Q: What does r²SCAN+rVV10//rev-vdW-DF2 give for the Mo(CH3)Cl3* + H* → MoCl3* + CH4* step on the (110) surface of Mo (remark: this method puts whole depositions too far uphill; a bond is so stretched that an adsorbate may be little more than its pieces)?
A: The energy of reaction with all species adsorbed separately is 1.12 eV.

Q: What does RPBE//r²SCAN+rVV10 give for MgO(100), starting from the clean surface, with 2.8 O per nm² each exchanged for 2 Cl (A = 1.41 nm² per surface cell) (remark: a rebuilt layer, which a real surface needn't reach)?
A: The shift of the vacuum level from the unmodified surface, relative to the potential deep in the slab is 2.31 eV.

Task: estimate the r²SCAN+rVV10 result for the reaction La* + 3 Cl* + 2 CO(g) → La vacancy + LaCl3(CO)2(g) at a top La atom (originally bonded to 8 Cl) on LaCl3(10-10) (A = 1.96 nm² per surface cell) (remark: not checked against measurements).
Answer: overall reaction energy per atom removed 3.99 eV

Task: estimate the ωB97M-V//r²SCAN+rVV10 result for the reaction Ga* + 3 F* + TMEDA(g) → Ga vacancy + GaF3(TMEDA)(g) (TMEDA = tetramethylethylenediamine) at a top Ga atom (originally bonded to 5 F) on GaF3(01-12) (5-fold-coordinated site) (A = 2.01 nm² per surface cell) (remark: not checked against measurements).
Answer: overall reaction energy per atom removed 2.28 eV

Q: What does r2SCAN give for C on Si's site next to a vacancy of Si in zinc-blende SiGe [F-43m] (an ordered alloy, net spin 0 μB at charge 0 and 1 μB at charge -1) (remark: the same atoms are lower as another defect; the spin is unsure; this method missed its lab check)?
A: The (0/-1) level relative to the valence band maximum is 0.27 eV and the (0/-1) level's depth below the conduction band minimum is 0.51 eV.

Task: estimate the transition-state theory on optB88-vdW//r²SCAN+rVV10 result for the reaction acetone → C3H5O* + H* (by C-H scission, on the surface's metal atoms) on clean TiN(100) surface (1.16 nm² supercell, gas pressure 10 Pa) (remark: r2SCAN+rVV10 missed its lab check on sticking probabilities).
Answer: Ea(from adsorbed state, 250 °C) in the Arrhenius rate law 0.89 eV, log10 k_fwd (k_fwd in s⁻¹, adsorbed reactant) at 250 °C 5.6, log10(k_−1/s⁻¹) for the reverse step at 250 °C 4.8 and log10 of the probability of reaction per gas-surface collision at 250 °C -2.7

Task: estimate the scalar-relativistic r²SCAN result for an isolated Ir⁰–Hg⁰ atom pair (lowest electronic state found, interaction energy divided by the bare nuclear Coulomb repulsion) (remark: not checked against measurements; lacks spin-orbit coupling, which matters here).
Answer: Coulomb screening function at an internuclear distance of 2 Å 7.63e-05, Coulomb screening function at an internuclear distance of 2.2 Å 1.4e-05, Coulomb screening function at an internuclear distance of 2.4 Å -1.46e-05 and Coulomb screening function at an internuclear distance of 2.6 Å -2.36e-05

Task: estimate the HSE06 on r²SCAN geometries result for a Ga atom (bonded to 4 O; 2.64 Å from the defect) at interstitial H (charge -1; as a hydroxyl; nearest metals Ga at 2.3 Å, Ga at 2.6 Å, In at 2.9 Å, Ga at 2.9 Å and Zn at 3.0 Å) in amorphous InGaZnO4 generated with a cooling rate of 270 K/ps (remark: such values missed their lab check; a learned potential made the glass; metals trap two of the electrons, and in HSE06 such forms are almost never as stable as charge +1; includes a lasting rearrangement of the glass).
Answer: ⁷¹Ga quadrupole coupling constant (C_Q) 13.3 MHz

Q: What does r2SCAN give for an In atom (bonded to 4 O at 2.01 to 2.10 Å) in amorphous mixed oxide of indium, gallium and zinc in the atomic proportions 1:1:4 (quenched structure 1, no defects) (remark: such values missed their lab check, which had only other elements; a learned potential made the glass)?
A: The QCC C_Q for In-115 is -143 MHz and the electric-field-gradient (EFG) asymmetry η is 0.70.

Q: What does r²SCAN+rVV10 give for wurtzite Al0.67Sc0.33N with Ga on 16.7% of the cation sites ((0001) film at +3% biaxial strain, one quasi-random Al24Sc16Ga8N48 cell, single domain) (remark: not checked against measurements)?
A: The piezoelectric coefficient e33 is 3.41 C/m², the piezoelectric coefficient e31 is -0.62 C/m², the piezoelectric coefficient e15 is -0.08 C/m² and the effective piezoelectric stress coefficient e31,f of a clamped film is -3.31 C/m².

Task: estimate the PBEsol result for a boron atom occupying a gallium lattice site (B_Ga) in monoclinic gallia (uncharged defect, B shifted from the ideal tetrahedral Ga position on relaxation).
Answer: on-site IFC of B (softest axis) 10.4 eV/Å², B self-force constant in the principal direction of intermediate stiffness 38.9 eV/Å² and largest eigenvalue of the on-site force-constant matrix of B 41.2 eV/Å²

Task: estimate the optB88-vdW//rev-vdW-DF2 result for the H-loss step CH3CH2CH3* → CH3CH2CH2* + H* on the ScSi(010) slab (Sc/Si-terminated, bulk cell edges c < a < b) (remark: not checked against measurements; the program warned about an electronic state).
Answer: energy of reaction with all species adsorbed separately -0.05 eV

Task: estimate the PBEsol result for the band of the scissor of NH2 bonded to Si (2 modes per cell) at the reacting site before the step N-H* + SiMe2(NMe2)2 → N-SiMe(NMe2)2* + CH4 on NH2/NH-terminated β-Si3N4(0001) (6.0 NH2 nm⁻², 6.0 NH nm⁻²) (A_cell = 1.5 nm²) (remark: such values missed their lab check in r2SCAN+rVV10).
Answer: mean harmonic wavenumber weighted by IR intensity 1442 cm-1

Task: estimate the PBEsol on r²SCAN+rVV10 geometries result for a Pca2_1 HfO2 (001) slab in vacuum (6 cation layers) (polar axis: c, cell area: 26 Å², adsorbed H2O: 2 per face, H⁺ moved from positive to negative face: 1) (remark: not checked against measurements).
Answer: specific surface energy (mean of both faces, relative to the crystal and free H2O at 0 K) -0.29 J m⁻², E_form from bulk monoclinic P21/c and free molecular H2O at 0 K -20.0 meV per cation and ΔE_bulk of the parent phase relative to the m-phase (P21/c) 60.0 meV per cation

Q: What does a mean-field microkinetic model on RPBE//rev-vdW-DF2 (worse than guessing on published processes) give for thermal ALD cycle Ir(CH2CHCH2)3/purge/CH3CH2I/purge/H2/purge for Ir growth on Ir(111) (doses: 10 Pa for 2 s then 100 Pa for 10 s then 100 Pa for 10 s, with 5 s purges) (remark: this model missed its lab check; the precursor already loosens a ligand as it lands; the model has no sink for the precursor's carbon, so any that stays limits growth; no growth of Ir; that may be false, as this functional puts deposition too far uphill)?
A: The net number of Ir atoms deposited per unit area per cycle at 100 °C is 0.00 atoms/nm².

Q: What does transition-state theory with Eckart tunneling on PW6B95-D3(BJ)//ωB97X-D3(BJ) give for the gas-phase reaction HCl + Si(OH)(OSiH3)3 → H2O + SiCl(OSiH3)3 (second reactant: a molecular model of a lone silanol; surface modeled: silica) (remark: not checked against measurements)?
A: The log10 of the high-pressure-limit rate constant (cm³ molecule⁻¹ s⁻¹) at 100 °C is -26.4, the log10 of the high-pressure-limit rate constant (cm³ molecule⁻¹ s⁻¹) at 200 °C is -23.9, the log10 of the high-pressure-limit rate constant (cm³ molecule⁻¹ s⁻¹) at 300 °C is -22.2 and the log10 of the high-pressure-limit rate constant (cm³ molecule⁻¹ s⁻¹) at 400 °C is -21.0.

Task: estimate the r²SCAN+rVV10//rev-vdW-DF2 result for the reaction Al(Me-amd)Cl* → Al(Me-amd)* + Cl* on Al-terminated θ-CuAl2(001) (Me-amd: N,N'-dimethylacetamidinate) (remark: the same calculation in rev-vdW-DF2 missed its lab check).
Answer: transition-state energy relative to the adsorbed reactant 0.79 eV

Q: What does rev-vdW-DF2 with HSE06 band edges give for a tungsten atom occupying a niobium lattice site (W_Nb) in ferroelectric LN (Δμi = 0 for all elements, relative to the elemental phases) (remark: not checked against measurements)?
A: The energy of defect formation with the Fermi level at the gap centre is 1.08 eV and the equilibrium charge state for a mid-gap Fermi level is 1 e.

Q: What does transition-state theory on r²SCAN+rVV10 give for the reaction B-N + H2 → B-H + H-N of one molecule with one B-N bond in amorphous SiBCN network in which 8% of the atoms are hydrogen (simulation cell Si28B24N54C8H10) (one reaction site chosen for a low transition state: 1.55 Å bond, attacked B 3-fold coordinated by N, leaving N linked to 2 B and 1 Si, making angles of 105° and 118° with the bond) (remark: not checked against measurements; the glass is a bond-switching model; this glass's gap and easiest reactions may be those of defects; no tunnelling or back reaction)?
A: The log10 of the rate constant in s⁻¹ from the pre-reaction complex at 400 °C is 4.1, the log₁₀ k_eff (effective rate per bond in s⁻¹, equilibrium with 1 bar gas, 400 °C) is 1.6, the log10 of the rate constant in s⁻¹ from the pre-reaction complex at 900 °C is 6.6 and the log₁₀ k_eff (effective rate per bond in s⁻¹, equilibrium with 1 bar gas, 900 °C) is 4.0.

Q: What does scalar-relativistic Hartree-Fock give for an isolated Cl⁰–Sc⁰ atom pair (energies in the center-of-mass system, collision at zero impact parameter, lowest state found) (remark: not checked against measurements)?
A: The distance of closest approach at 1000 eV is 0.4634 Å and the distance of closest approach at 3000 eV is 0.3015 Å.

Q: What does scalar-relativistic PBE0 give for an isolated pair of neutral Co and Ru atoms (lowest electronic state found, relative to the separate atoms) (remark: not checked against measurements)?
A: The pair interaction energy at an interatomic distance of 0.7 Å is 540.1 eV, the pair interaction energy at an interatomic distance of 0.8 Å is 303.5 eV, the pair interaction energy at an interatomic distance of 0.9 Å is 177.0 eV, the pair interaction energy at an interatomic distance of 1 Å is 104.7 eV, the pair interaction energy at an interatomic distance of 1.1 Å is 61.84 eV and the pair interaction energy at an interatomic distance of 1.2 Å is 36.13 eV.

Task: estimate the r2SCAN result for the fcc Ir(111) / 15 atomic planes of N-terminated rock-salt TiN(111) / fcc Ir(111) junction (listed from the bottom up, matched at 16:13:16 surface cells, strained by up to 0.5%, each crystal's close-packed rows turned from the last one's by 14° then 14°, the two leads twinned) (remark: this method missed its lab check; an idealized interface; a lower structure may exist).
Answer: interfacial work of adhesion between TiN and the underlying Ir 1.82 J m⁻² and adhesion energy per unit area at the upper Ir/TiN interface 1.84 J m⁻²

Q: What does scalar-relativistic Hartree-Fock give for an isolated pair of neutral N and K atoms (lowest electronic state found, spin-unrestricted) (remark: unlike r2SCAN's)?
A: The 2M_S at R = 0.15 Å is 0.00, the 2M_S at R = 0.2 Å is 0.00, the 2M_S at R = 0.25 Å is 0.00 and the 2M_S at R = 0.3 Å is 0.00.

Q: What does rev-vdW-DF2 give for the δ-Ni2Si(100) slab in which one Si atom 0.6 Å below the Ni-terminated surface is replaced by In (indexed with b < a < c, In off-site after relaxation) (remark: run without spin, though it may be magnetic)?
A: The Δz of In from the topmost clean-surface atoms (positive outward) is 0.24 Å, the In off-centering distance is 0.87 Å, the closest indium–nickel contact distance is 2.50 Å, the In Bader charge is 0.35 e and the max. host atom displacement is 0.19 Å.

Q: What does HSE06 give for a phosphorus atom occupying an aluminum lattice site (P_Al) in 2H-aluminum nitride (charge -1, spin 1/2, about Cs symmetry, nucleus: Al with 4 N at 1.82 to 1.91 Å, 3.5 Å from the atom with the most spin, mean of 2 alike) (remark: this charge is never the stable one; the isotropic part lacks core polarization)?
A: The isotropic hyperfine parameter a for ²⁷Al is -7.06 MHz and the ²⁷Al dipolar hyperfine coupling b (A∥ = a_iso + 2b) is -0.42 MHz.

Task: estimate the HSE06 result for B on Si's site next to Mg on Si's site in alpha-quartz SiO2 [P3221] (charge -2, spin 1/2, about C1 symmetry, nucleus: Si with 4 O at 1.59 to 1.64 Å, 3.73 Å from the atom with the most spin) (remark: the isotropic part lacks core polarization).
Answer: ²⁹Si A-tensor principal component of least magnitude -0.14 MHz, ²⁹Si A-tensor principal component of second-largest magnitude 0.69 MHz and largest-magnitude principal value of the ²⁹Si hyperfine tensor 0.80 MHz

Task: estimate the ωB97M-V/SMD//B3LYP-D4 with no outer waters result for aqueous N2H6²⁺ (singlet, protonated at amine N ×2; ligand, in any protonation state: hydrazine).
Answer: HOMO energy -17.786 eV, LUMO eigenvalue (state may have diffuse character) 0.686 eV, implicit solvation energy -1193.2 kJ/mol and dipole moment μ about the centre of mass 0.00 D

Task: estimate the RPBE//rev-vdW-DF2 result for an adlayer of tmm on Al-terminated RuAl(100) (1.07 nm² cell, tmm: trimethylenemethane) (remark: not checked against measurements).
Answer: mean reaction energy per adsorbate for forming the adlayer from CH4(g) and H2(g), at 0.9 nm⁻² 3.70 eV, mean reaction energy per adsorbate for forming the adlayer from CH4(g) and H2(g), at 1.9 nm⁻² 3.72 eV, mean reaction energy per adsorbate for forming the adlayer from CH4(g) and H2(g), at 2.8 nm⁻² 3.81 eV and mean reaction energy per adsorbate for forming the adlayer from CH4(g) and H2(g), at 3.7 nm⁻² 4.52 eV

Q: What does RPBE ΔSCF on r²SCAN+rVV10 geometries give for a surface W atom (bonded to 10 W, and to 2 C of the adsorbate; level with the adsorbate-free surface's top heavy atom) beside reacted W(CO)6 (split into C5O5W (on W) and CO (on W)) on bare W(110) surface (surface coverage 0.88 nm⁻²) (remark: its lab check passed, but had no case like this; other products may be lower)?
A: The BE(W 4f7/2) relative to the Fermi edge with single-line experimental calibration is 31.05 eV and the W 4f7/2 BE shift from the substrate signal is -0.34 eV.

Task: estimate the vdW-DF2 result for RuCp2 adsorbed on bare Ni(111) (coverage 1.20 per nm², reacted: split into RuC10H9 (on Ni) and H (on Ni), 1 C-H bond opened) (remark: the same calculation in r2SCAN+rVV10 missed its lab check; other products may be lower).
Answer: adsorption energy of the reacted state relative to the gas-phase molecule (negative if exothermic) -0.30 eV

Task: estimate the r²SCAN+rVV10 result for Hf(NMe2)4 adsorbed on bare wurtzite ZnO(10-10) (molecular adsorption, coverage 0.54 nm⁻²) (remark: not checked against measurements).
Answer: adsorption energy E_ads (negative = exothermic) -4.02 eV

Task: estimate the HSE06 on r²SCAN geometries result for a Zn atom (bonded to 4 O; 3.82 Å from the defect) at interstitial H (charge -1; as H on metal; nearest metals Zn at 1.6 Å, In at 2.1 Å, Ga at 2.7 Å, Zn at 2.8 Å and In at 3.2 Å) in amorphous mixed oxide of indium, gallium and zinc in the atomic proportions 2:1:1 (remark: such values missed their lab check; a learned potential made the glass; usually not the lowest form at this charge).
Answer: C_Q (e²qQ/h) of ⁶⁷Zn 36.3 MHz